Simulation summary

At the PBE+D3(BJ) level, Mg1 N4 Si2 Zn1 (P2_1) (remark: doubtful) shows a hole effective mass mh* harmonically averaged over directions of 1.303 mₑ.

According to AM05, La1 Li1 O7 V2 (I-4m2) (remark: doubtful: the gap is so narrow that the bands may be inverted) has a hole effective mass mh* harmonically averaged over directions of 1.352 mₑ.

At the r2SCAN+D3(BJ) level, Na1 O6 Y1 Zr2 (Amm2) (at a pressure of 1.5 GPa) shows a hole effective mass mh* harmonically averaged over directions of 1.673 mₑ.

According to GLLB-SC, Hf1 O4 Zr1 (Pc) ((001)-plane biaxial strain: -0.8%) has a hole effective mass mh* harmonically averaged over directions of 2.490 mₑ.

According to r2SCAN meta-GGA, MgZnAl4O8 (Cm) (+0.75% biaxial strain in the (001) plane) (remark: doubtful) has a hole effective mass mh* harmonically averaged over directions of 5.180 mₑ.

At the LDA (VWN) level, h-BN (at a pressure of 1.5 GPa) (remark: doubtful) shows a hole effective mass mh* harmonically averaged over directions of 0.880 mₑ.

At the WC level, Nb1 O5 Ta1 (I4mm) (at a pressure of 2 GPa) (remark: doubtful) shows a hole effective mass mh* harmonically averaged over directions of 1.464 mₑ.

At the DFT-LDA level, spinel ZnIn2O4 (remark: doubtful) shows a hole effective mass mh* harmonically averaged over directions of 1.803 mₑ.

According to DFT (PBE), Na5Cl3I2 (C2/m) (-0.5% biaxial strain in the (001) plane) (remark: doubtful) has a hole effective mass mh* harmonically averaged over directions of 1.111 mₑ.

At the PBE+U level, Co1 Mg1 O2 (Pmn2_1) (remark: not the ground state; doubtful) shows a hole effective mass mh* harmonically averaged over directions of 1.151 mₑ.

At the r2SCAN+rVV10 level, SrSnO3 (P63mc) shows a hole effective mass mh* harmonically averaged over directions of 1.875 mₑ.

At the SCAN level, Al4 N6 Sc1 Y1 (Cm) ((001)-plane biaxial strain: -1.5%) shows a hole effective mass mh* harmonically averaged over directions of 0.528 mₑ.

At the DFT (PBEsol) level, In1 La2 O6 Sc1 (P2_1/c) ((001)-plane biaxial strain: +1.2%) shows a hole effective mass mh* harmonically averaged over directions of 1.201 mₑ, an E(ε) − E(0) of 3.225 meV/atom and a mean in-plane normal stress in the tension-positive convention of 3.172 GPa.

At the DFT (PBEsol) level, C1 O2 (P3_221) (at a pressure of 7.5 GPa) shows a hole effective mass mh* harmonically averaged over directions of 1.701 mₑ.

According to DFT (PBE), C5 Si4 Sn1 (P3m1) has a hole effective mass mh* harmonically averaged over directions of 0.607 mₑ, a G_VRH of 149.2 GPa, a Hill-averaged Young's modulus of 353.9 GPa, a C11 of 409.1 GPa and a C12 of 90.18 GPa.

At the DFT (PBE) level, Al1 O6 Pb2 Ta1 (P4/mmm) ((001)-plane biaxial strain: -1%) shows a hole effective mass mh* harmonically averaged over directions of 0.531 mₑ, an E(ε) − E(0) of 2.935 meV/atom and a mean in-plane normal stress in the tension-positive convention of -3.557 GPa.